Within ωB97M-V//ωB97X-D3(BJ), gaseous OsOF3 (name: trifluorooxoosmium) (remark: not checked against measurements) is found to have a vertical IE of 11.52 eV, an ionization energy (adiabatic) of 10.66 eV, an electron affinity at the fixed neutral geometry of 3.10 eV, an adiabatic EA of 3.52 eV and an anion VDE of 3.89 eV.

Within transition-state theory on optB88-vdW//r2SCAN+rVV10, (cyclopentadienyl)tris(dimethylamido)hafnium adsorbed on a full inhibitor layer of isopropanol (bound by iPrOH → C3H7O* + ½ H2; 4.0 per nm²) on bare W(110) surface (cell footprint 1.48 nm²) (remark: not checked against measurements; with estimated vibrations) is found to have a molecular desorption activation energy from the local Arrhenius slope at 250 °C of 0.84 eV, a log10 k$_{des}$ (k$_{des}$ in s⁻¹) for desorption of the intact molecule at 150 °C of 9.1, a log10 k$_{des}$ (k$_{des}$ in s⁻¹) for desorption of the intact molecule at 250 °C of 11.0 and a log10 k$_{des}$ (k$_{des}$ in s⁻¹) for desorption of the intact molecule at 350 °C of 12.3.

Within transition-state theory on HSE06-D3(BJ)//r2SCAN+rVV10, the reaction [C2H3O2]* + WCl5 → Cl* + [C2H3O2]WCl4 at a full inhibitor layer of acetic acid (bound by AcOH + NH2* → C2H3O2* + NH3; 4.3 per nm²) on amorphous Si$_{3}$N$_{4}$ with 4.3×10¹⁴ cm⁻² NH$_{2}$ and 4.3×10¹⁴ cm⁻² NH (surface cell area 1.16 nm², p = 10 Pa) (remark: not checked against measurements; its edge-sharing tetrahedra may be unusually reactive; one patch of a glass that a learned potential made; the slab has a lower form; with estimated vibrations) is found to have a log10 of net reaction events per site per second at 250 °C, disregarding competing reactions of -3.8, a log10 of net reaction events per site per second at 400 °C, disregarding competing reactions of -3.0 and a log10 of net reaction events per site per second at 550 °C, disregarding competing reactions of -2.6.

silicon-terminated CrB-type YSi(110) with an atomically flat, uncontaminated surface (terminated with the top layer 0.60 Å above the next ((Si)) layer, (1×1) surface cell) was studied in LAK + Boltzmann transport (remark: the same calculation in r2SCAN missed its lab check on pure metals), where its surface diffuseness 1 − p (0 = fully specular) equals 0.585, its resistivity size-effect coefficient per surface, Δρ × t, thick-film limit, average over current directions equals 17.51 μΩ cm nm, its surface-scattering contribution to the resistivity–thickness product per surface, thick-film limit, current along [001] equals 1.44 μΩ cm nm, its surface-scattering contribution to the resistivity–thickness product per surface, thick-film limit, current along [1-10] equals 33.63 μΩ cm nm, its diffuse fraction (1 − p) for the unrelaxed atomic positions, 0 for mirror-like reflection equals 0.582 and its (ρ − ρ$_{bulk}$)·d per surface of a thick film in the fully diffuse limit equals 29.96 μΩ cm nm.

A Ga atom (bonded to 4 O; 3.08 Å from the defect) at interstitial H (charge -1; as H on metal; nearest metals Zn at 1.6 Å, Zn at 2.0 Å, Zn at 2.6 Å, Ga at 3.1 Å and Ga at 3.2 Å) in amorphous InGaZnO4 of low density (5.53 g/cm³) was studied in r²SCAN (remark: such values missed their lab check; a learned potential made the glass; usually not the lowest form at this charge), where its nuclear quadrupole coupling constant C_Q of ⁷¹Ga equals -18.8 MHz and its η$_{Q}$ equals 0.18.

Within PBEsol, zinc and titanium co-doped AlN, hexagonal BN-like polymorph with planarity enforced, 4.17% and 4.17% of cation sites respectively (fully relaxed, single Al$_{44}$Zn$_{2}$Ti$_{2}$N$_{48}$ SQS) (remark: not checked against measurements) is found to have an a-axis lattice constant of 3.312 Å and a cell parameter c of 4.170 Å.

CHCCHCHCCH adsorbed on Mo(111) was studied in RPBE//rev-vdW-DF2 (remark: the same calculation in rev-vdW-DF2 missed its lab check on binding energies), where its free energy of adsorption with harmonic vibrational contributions at 200 °C and 10 Pa equals -3.78 eV, its free energy of adsorption with harmonic vibrational contributions at 300 °C and 10 Pa equals -3.44 eV and its free energy of adsorption with harmonic vibrational contributions at 400 °C and 10 Pa equals -3.11 eV.

gaseous RhH(OAc)2⁻ (anion of: bis(acetato)hydridorhodium) was studied in ωB97M-V//ωB97X-D3(BJ), where its spin multiplicity of the ground state equals 2.

wurtzite AlN with 8.33% B on the cation sublattice ((0001)-oriented film at +3% epitaxial strain, biaxial, one Al$_{44}$B$_{4}$N$_{48}$ special quasirandom structure, uniform switching through the hexagonal layered (h-BN-type) phase) was studied in HSE06 on r2SCAN+rVV10 geometries, where its theoretical electronic band gap (at the transition state) equals 4.56 eV.

Within r²SCAN, AuAl [P2$_{1}$/m, monoclinic] (remark: not checked against measurements) is found to have a ρλ product (constant mean free path), xx, along a of 19.3 ×10⁻¹⁶ Ω m², a resistivity–mean free path product ρλ, yy component along b, constant-λ approximation of 15.1 ×10⁻¹⁶ Ω m², a zz component of the ρλ product, constant mean free path approximation of 9.77 ×10⁻¹⁶ Ω m², a resistivity–mean free path product ρλ, xz component, constant-λ approximation of 0.981 ×10⁻¹⁶ Ω m² and a ρλ averaged over directions at constant λ of 13.6 ×10⁻¹⁶ Ω m².

Within RPBE on rescaled r2SCAN geometries, ZrN [Fm-3m] (remark: not checked against measurements) is found to have a bulk ballistic conductance per unit area along [111] at room temperature of 1.15 ×10¹⁵ S/m².

Within r2SCAN+rVV10, the etch step *AlCl + HCl(g) → *AlCl-Cl + H (on 1 N) (HCl splitting its H-Cl bond; once the site has reacted with 1 HCl) on bare (10-10)-oriented AlN substrate (computational cell spanning 0.93 nm² in the surface plane) (remark: not checked against measurements) is found to have a ΔE$_{ads}$ prior to reaction (< 0 when bound) of -0.96 eV.

Within r2SCAN+rVV10, monoclinic Hf$_{0.5}$Zr$_{0.5}$O$_{2}$, space group P21/c, doped with erbium (6.25% of cation sites) and containing 1.56% compensating oxygen vacancies (on a (001) polar-phase template at 0% epitaxial strain, in its own energetically favored orientation, one Hf$_{15}$Zr$_{15}$Er$_{2}$O$_{63}$ quasirandom configuration) is found to have a volume per cation of 34.79 Å^3 and a σ$_{∥}$ (mean in-plane stress, tensile positive) of -1.1 GPa.

Within r2SCAN + a Boltzmann size-effect model, FeB-type TiSi [Pnma] ((010) top surface, current in that plane and perpendicular to [001], single crystal with fully diffuse surfaces) (remark: not checked against measurements; its bulk resistivity comes from a calculation that missed its lab check) is found to have an electrical resistivity at T = 295 K for a square cross-section interconnect line with 5 nm width of 84.7 μΩ·cm, an electrical resistivity at T = 295 K for a square cross-section interconnect line with 10 nm width of 52.6 μΩ·cm and an electrical resistivity at T = 295 K for a square cross-section interconnect line with 20 nm width of 36.2 μΩ·cm.

The reaction Hf(NMe2)2* + Cl* + HNMe2(g) → Hf(NMe2)3* + HCl(g) at a top Hf atom (originally bonded to 4 O and 3 Cl) on Cl-terminated (-111) surface of monoclinic HfO$_{2}$ with 9.2 Cl atoms per nm² (simulation cell with a 1.31 nm² cross-section parallel to the surface) was studied in rev-vdW-DF2//r2SCAN+rVV10 (remark: not checked against measurements; includes the strain of a crowded layer; may include a rearrangement of the surface), where its reaction energy for uptake of the ligand equals 1.18 eV.

Within rev-vdW-DF2, CH$_{2}$NH on Ni/Si-terminated NiSi(111) is found to have a d(C_ads–Si_surf), shortest of 1.96 Å, a d(N_ads–Si_surf), shortest of 1.92 Å, an intra-adsorbate C–H bond length of 1.10 Å, an intra-adsorbate C–N bond length of 1.51 Å and an intra-adsorbate N–H bond length of 1.03 Å.